Computed values

Q: What does optB88-vdW give for ordered Cd₀.₅Hg₀.₅S (P2₁, #4) (remark: doubtful: it includes the strain energy of another functional's geometry)?
A: The energy relative to the Pna21 order is -0.399 meV/atom.